Simulation summary

| crystal | system | method | remark | result |
|---|---|---|---|---|
| a-HfO2 with a surface OH coverage of 6.7 per nm² | reaction O-[C6H11]* + HfCp(NMe2)3 → O-Hf(C5H5)(NMe2)2* + [C6H11]NMe2 (HfCp(NMe2)3 = (cyclopentadienyl)tris(dimethylamido)hafnium) at a full inhibitor layer of 3-hexyne (bound by hexyne + H* → C6H11*; 2.5 per nm²), less one molecule per cell,, slab cell with a surface area of 1.19 nm² | r2SCAN+rVV10 | an unconfirmed saddle; one patch of a glass that a learned potential made | Bader charge of the reacting O atom at the transition state -1.21 e; Bader charge of the reacting C atom at the transition state 0.34 e; Bader charge of the reacting Hf atom at the transition state 2.42 e; Bader charge of the reacting N atom at the transition state -1.05 e |
| α-quartz SiO2(0001) at a coverage of 9.7 F nm⁻² | etch step (*O)SiF3 + HF(g) → *OH + SiF4(g) (HF breaking the last Si-O back bond; once the site has reacted with 1 HF), 1.44 nm² slab model | r2SCAN+rVV10 | charges from the smooth valence density | Bader charge of the reacting O atom at the transition state -1.56 e; Bader charge of the reacting Si atom at the transition state 3.29 e; Bader charge of the reacting F atom at the transition state -0.79 e; Bader charge of the reacting H atom at the transition state 0.70 e |